First-principles data

Formula; Space group; System; Method; Remark; Result
hexagonal osmium; P6_3/mmc, #194; free-standing 1.08 nm thick (0001) film, slab of 5 atomic layers, ordered O adlayer (7.7 atoms/nm²) on the top surface, 300 K, transport along [11-20]; RPBE on rescaled r²SCAN geometries; not checked against measurements; "Sharvin conductance per unit width 14.7 G₀/nm; ballistic conductance normalised to cross-sectional area 1.04 ×10¹⁵ S/m²; ballistic conductance per unit area relative to bulk 0.892; conductivity ratio σ/σ_bulk assuming equal, constant relaxation times 0.618; G_bal/G_bal,clean along the same crystal direction 0.670"
W diffusion along the Σ11 (332)[1-10] symmetric tilt grain boundary in bcc Mo; -; -; RPBE; the same calculation in r2SCAN missed its lab check; "ΔE_sub of W relative to the most stable W state there 0.00 eV; relative stability of the W_Mo–V_Mo pair (energy above the most stable W state there) 1.71 eV; relative energy of the W interstitial or interstitialcy, referenced to the most stable W state there 2.17 eV"
tetragonal ordered Ga0.5Al0.5Sb; P-4m2, #115; O_{Sb} center, atomically ordered alloy, each species in equilibrium with its pure elemental phase; HSE06; not checked against measurements; "defect formation energy at mid-gap -1.54 eV; equilibrium charge state for a mid-gap Fermi level 1 e; defect formation energy at the valence band maximum (q = +1) -2.08 eV; defect formation energy at the valence band maximum (q = -1) -0.83 eV"
NH3-assisted Si-Ge hydrolysis step in aqueous etching of SiGe (modeled by the Si(GeH3)3-GeH3 cluster); -; explicit solvation by 3 further H2O, 1 mol dm⁻³ etchant, by an associative mechanism; LC-ωPBE-D3(BJ)/SMD//B3LYP-D4; this method missed its lab check; "G(reactant complex) − G(separated reactants) at 25 °C 25.3 kJ mol⁻¹; G(TS1) − G(separated reactants) for Si–O bond formation with H transfer at 25 °C 90.2 kJ mol⁻¹; Gibbs free energy of the first intermediate (adduct) relative to the separated reactants at 25 °C 80.8 kJ mol⁻¹; Gibbs free energy of TS2 (Si–Ge bond cleavage) relative to the separated reactants at 25 °C 104.6 kJ mol⁻¹; free energy of intermediate 2, with the bond cleaved and a new group on the centre, relative to the isolated reactants at 25 °C 78.7 kJ mol⁻¹; relative Gibbs energy of the third transition state (hydrogen transfer, 25 °C, separated reactants = 0) 83.1 kJ mol⁻¹"